SCAN predicts that LiTiPdGa [F-43m] has an E_form of -0.71 eV/atom.
hybrid DFT (HSE06) gives TiGaAl [P-6m2] (remark: doubtful: it includes the strain energy of another functional's geometry) an E_form of -0.32 eV/atom.
DFT (PBEsol) predicts that CeMg2Si2-type BaPd2As2 (remark: without LO-TO splitting) has a highest Γ-point phonon frequency of 221 cm^-1.
DFT (r2SCAN) predicts that half-Heusler TiPtGe (+1.5% [110] uniaxial strain, lateral dimensions fixed) has a static relative permittivity of 22.9.